First-principles data

crystal  symmetry  case  method  remark  net magnetic moment [μB per atom]
Y2CoNi3Si4  P-4m2  -  PBEsol  -  0.03
Bi2 F8 Fe1(010)  C2/m  slab thickness = 3.7 Å  HSE06  -  0.36
Ru5Co3  P3m1  (11-20) surface, 6.6 Å film  HSE06  doubtful: the cells may be in different spin or electronic states, so their differences needn't come from the stated change  1.26
Co1 Mo2 Ni1(100)  I4/mmm  slab thickness = 3.7 Å  SCAN+rVV10  -  0.51
Mn2Ga5  -  (100) film, about 9 Å thick  r2SCAN  -  0.85
Br3 Ni1 Rb1  P6$_3$/mmc  -  HSEsol  not the ground state  0.40
Cs4RhO4  C2/m  (010) surface, 13.2 Å film  PBEsol  -  0.33
Co2 Ni1 Pd1(11-20)  P-6m2  slab thickness = 5.1 Å  r2SCAN  -  1.27
Fe4 Rh1 Zr5(101)  P4/mmm  slab thickness = 6.2 Å  HSE06  -  0.56
FeCo8  I4/mmm  (100) surface, 11.1 Å film  r2SCAN  -  1.92
Fe5Ir  P4/mmm  (101) surface, 10.7 Å film  r2SCAN  -  2.58
Rh2 Sr1 Zn1  -  (11-20) film, film thickness ~11 Å, plane indexed on the ordered lattice, Co replacing the outermost Rh atoms  HISS  -  0.40
BaIrPtO6  P312  (11-20) surface, 10.6 Å film  r2SCAN  -  0.11
Ge4 Ni3 Pd4 Ti1(001)  P-42m  slab thickness = 19.2 Å  r2SCAN  -  0.07
Ga1 Rh2 V1  I4/mmm  -  HSE06  -  0.31
Cu3 Ni2 Pt1(010)  Cm  slab thickness = 3.9 Å  PBEsol  doubtful  0.22
Fe2 Mn1 Ni1(110)  P4mm  slab thickness = 3.4 Å  PBEsol  -  2.48
HNiOCl  R3m  (010) surface, 4.9 Å film  HISS  -  0.50
Nb2 Ni6 Ta5  -  (10-11) film, film thickness ~8 Å, plane indexed on the ordered lattice, Ti replacing the outermost Nb atoms  r2SCAN  -  0.11
Co2 Mg1 Nb1  Fm-3m  -  HISS  -  0.65
Mo1 O4 Tl1  Cmmm  -  WC  -  0.15
Fe4 Ga1 Zn1(110)  C2/m  slab thickness = 3.5 Å  r2SCAN  -  2.07
Ga1 Mn1 Si1(101)  I4/mmm  slab thickness = 8.7 Å  r2SCAN  doubtful  0.35
Co1 Ni3 Pt1(110)  I4mm  slab thickness = 7.3 Å  HISS  -  0.99
MnPt2Se6  C2/m  -  PBEsol+U+SOC  -  0.35
Co1 Ni4 Pt4(100)  I4/mmm  slab thickness = 7.9 Å  HSE06  -  0.91
B1 Mn2(100)  I4/mcm  slab thickness = 7.5 Å  PBEsol  doubtful  0.45
Fe1 S2 Tl1(100)  C2/m  slab thickness = 5.0 Å  PBEsol  -  0.17
Mn4PdPtNi6  C2/m  -  PBEsol  doubtful: it relaxed to a cell whose proportions differ from the given one's by over 8%  1.41
La3FeAl3Si2  P-62m  (10-10) surface, 6.1 Å film  HISS  -  0.28
Co1 Ga1 Mn1(100)  I4mm  slab thickness = 4.4 Å  r2SCAN  -  1.80
Co1 Mn2 Ni1(100)  I-4m2  slab thickness = 5.2 Å  HSE06  doubtful: the run may have ended in a false, metastable or unconverged electronic or spin state  2.47